DFT results

formula & space group & system & functional & result \\
\hline
Zr$_2$AlO & P6$_3$/mmc, no. 194 & - & LDA & near-Fermi-level density of states (DOS, window half-width ≈ 0.2 eV) 0.656 states/eV per atom \\
HfNb$_2$RuN$_4$ & P3m1, no. 156 & - & r2SCAN+SOC & near-Fermi-level density of states (DOS, window half-width ≈ 0.2 eV) 0.273 states/eV per atom \\
RhCu & P4mm & on the lattice of PtCu & HSE06 & near-Fermi-level density of states (DOS, window half-width ≈ 0.2 eV) 0.844 states/eV per atom \\
V$_4$NiPd & Cmmm, no. 65 & under biaxial strain of +3% in the (001) plane & HSE06 & near-Fermi-level density of states (DOS, window half-width ≈ 0.2 eV) 0.710 states/eV per atom; ΔE vs. the undeformed cell 16.67 meV/atom; average of the two in-plane principal stresses (tension taken as positive) 6.569 GPa \\